compound	symmetry	case	theory	complexity factor of the holes in HSE06	assured complexity factor of the holes in HSE06	least vertical distance from the holes' band to the next, near its edge, in HSE06 [eV]	contrast between the electrons' and the holes' directions in HSE06	mean mass of the heavier carrier in HSE06 [mₑ]
RaBaZnN2 (radium barium zinc nitride)	P4/mmm	carriers: both	HSE06	1.7	1.7	0.47	28.9	0.77